First-principles data

We ran r2SCAN on orthorhombic Zr3Pd4Zn4 intermetallic (No. 71) and found that its colour CIELAB (L*) is 81, its colour CIELAB (a*) is 0.00, its colour CIELAB (b*) is 8 and its colour CIELAB (C*) is 8. We ran r2SCAN on Mg4Al3 (P63/m) and found that its colour CIELAB (L*) is 95, its colour CIELAB (a*) is 0.00, its colour CIELAB (b*) is 0.00 and its colour CIELAB (C*) is 0.00.